Calculated properties

compound & theory & remark & base-10 logarithm of the desorption rate constant in s⁻¹ at 200 °C & base-10 logarithm of the desorption rate constant in s⁻¹ at 300 °C & base-10 logarithm of the desorption rate constant in s⁻¹ at 400 °C \\
\hline
Al(C2H5)Br2/D0_23-ZrAl3(110) (Al-terminated) & detailed balance with unit sticking on rev-vdW-DF2 & this method missed its lab check on binding energies & -4.0 & -0.2 & 2.4 \\
Al(CH3)2Cp adsorbed on Al/Cu-terminated η2-CuAl(001) (axes b < c < a) & detailed balance with unit sticking on rev-vdW-DF2 & this method missed its lab check on binding energies & 2.6 & 5.4 & 7.3 \\
MoO2Br–MoSi2(110) adsorption system (tetragonal substrate, molybdenum/silicon surface termination) & detailed balance with unit sticking on r²SCAN+rVV10//rev-vdW-DF2 & the same calculation in rev-vdW-DF2 missed its lab check on binding energies & -30.9 & -22.3 & -16.3 \\
CO adsorbed on Al-terminated NiAl(100) & detailed balance with unit sticking on r²SCAN+rVV10//rev-vdW-DF2 & the same calculation in rev-vdW-DF2 missed its lab check on binding energies & -4.4 & -0.7 & 1.9 \\
SiBr3N(CH3)2* on Si-terminated ZrSi2(021) (c < a < b) & detailed balance with unit sticking on rev-vdW-DF2 & this method missed its lab check on binding energies & 10.7 & 11.9 & 12.8 \\
AlH2(CH2CHCH2)(ads) on Ni2Al3(10-11) with Al termination & detailed balance with unit sticking on r²SCAN+rVV10//rev-vdW-DF2 & the same calculation in rev-vdW-DF2 missed its lab check on binding energies & -11.4 & -6.0 & -2.3 \\